Simulation summary

TlHfS2Cl [P21/m]
functional: PBEsol
volume: 25 A^3/atom